## Cd2HgS2Se (P3m1, no. 156), biaxially strained by +0.8% in the (0001) plane
GGA-PBE results
atomic volume: 27.9 Å^3/atom

## TiMo3CN3 (P3m1, no. 156)
r²SCAN results
near-Fermi-level density of states (DOS, window half-width ≈ 0.4 eV): 0.436 states/eV per atom

## ordered In0.5Al0.5Sb (P-4m2, no. 115), under 8 GPa
r²SCAN+D3(BJ) results
atomic volume: 28.2 Å^3/atom

## Ga6BSb7 (R3m, no. 160)
PET-MAD-S 1.6 (machine-learned potential) results
single-crystal elastic constant C44: 30.50 GPa

## silver indium sulfide AgInS2 (Ama2, no. 40)
GGA-PBEsol results
configurational energy (I-42d ordering taken as zero): 45.07 meV/atom

## cesium zinc arsenide CsZn4As3 (P4/mmm, no. 123)
r²SCAN results
computed bandgap: 0.20 eV

## indium aluminum oxide InAlO3 (R32, no. 155)
GGA-PBEsol results
remark: doubtful
hole effective mass (harmonic mean over directions): 1.837 m_e

## NaBaCeAsO6 (F-43m), -4.5% biaxial strain in the (001) plane
GGA-PBEsol results
strain-induced change in total energy: 65.48 meV/atom
mean in-plane stress σ_∥ (positive = tensile): -18.62 GPa